Computed values

crystal, symmetry, method, remark, calculated bandgap [eV]
K2MgZnP2, "Ibam, #72", HSE06, -, 2.1
Cs3SrGe2Cl9, "P-3m1, #164", r²SCAN+rVV10, -, 2.8
Zn2(BO3)Br, "R-3c, #167", HSE06, -, 4.8
CuCo3S8, R-3, HSE06, -, 0.0
C2H4LiO5P, "P21/c, #14", HSE06, -, 7.0
Pd2CuAu3, "Cmmm, #65", r2SCAN, -, 0.0
Li7PaSe6, "R3, #146", HSE06, -, 2.9
LiBiAs2O7, C2, HSE06, -, 4.4
C15H12N6O3Zn, "P-1, #2", HSE06, -, 3.8
HoFeTeO6, "P-31c, #163", HSE06, 4f levels left out, 3.9
AgAuCd2, "Fm-3m, #225", r2SCAN, -, 0.0
NaTlReF6, "P-31c, #163", HSE06, -, 4.2